At the ωB97M-V//ωB97X-D3(BJ) level, gaseous SbH2(vinyl) (name: dihydrido(vinyl)antimony) shows a Sb 5p character of the orbital vacated on vertical ionization of 63 %, a Sb 5s character of the orbital vacated on vertical ionization of 15 %, a H 1s character of the orbital vacated on vertical ionization of 11 %, a C 2p character of the orbital vacated on vertical ionization of 9 % and a root-mean-square (RMS) radius of the orbital from which the electron is removed in vertical ionization of 1.8 Å. At the HSE06 level, an As atom (bonded to 1 Ga at 2.49 Å, 1 As at 2.50 Å and 1 In at 2.63 Å; 0.0 Å from the defect's centre; 1.0 Å into the In0.5Ga0.5As from the interface) at an As dangling bond (backed by one As, one Ga and one In) (charge -1; 1.0 Å into the In0.5Ga0.5As from the interface) in a stack of Al2O3 on the As-terminated (001) face of In0.5Ga0.5As (remark: one small model of the interface; the alloy is an ordered stand-in) shows an As IAO charge (ground state) of -0.14 e.